- CoAl2 (P4/mmm), Cd substituting for Al, 1 in 16: TM (remark: doubtful: it includes the strain energy of another functional's geometry) substitution energy 1.16 eV
- Ti3S (Cmcm), P substituting for S, 1 in 6: PET-OMat-S (machine-learned potential) substitution energy -0.01 eV